Task: estimate the HISS result for an O vacancy with added 2 H near the interface of amorphous HfO2 on amorphous InGa3Zn2O8 (0.1 Å into the amorphous HfO2 from interface 2) (remark: one site in one model; a metastable level in HSE06; the passivant doesn't stay bonded at the defect; includes a wider rearrangement of the stack; the same calculation in HSE06 missed its lab check).
Answer: (+3/+2) charge transition level above the a-InGa3Zn2O8 VBM 2.12 eV

Q: What does HISS give for near-interface oxygen vacancy in a-Al2O3/a-InGa3Zn2O8 (site in the amorphous InGa3Zn2O8 film, 6.3 Å off interface 1, bonds to 1 gallium, 2 indium and 1 zinc) (remark: one site in one model; the glass itself may hold the carrier; a lower structure may be missing; the same calculation in HSE06 missed its lab check)?
A: The (+2/0) charge transition level above the a-InGa3Zn2O8 VBM is 3.78 eV.